formula  symmetry  method  remark  result
Ir3ZnGa2  P4/mmm  PET-OMat-S (machine-learned potential)  -  single-crystal elastic constant C44 84.85 GPa; νH 0.315; longitudinal sound velocity vl (polycrystalline) 4.623 km/s; polycrystalline transverse sound velocity 2.402 km/s; ΘD (elastic) 330.9 K
Sc3Br2ClI6  Cm  HSE06+D3(BJ)  -  compression modulus 10 GPa
orthorhombic RbCaAuS2  Cmme, #67  r2SCAN+SOC  -  mean atomic volume 29.7 Å^3/atom
triclinic CuC2N2O2  P-1, #2  LDA+U  not the ground state  magnetic moment per atom 0.14 Bohr magnetons per atom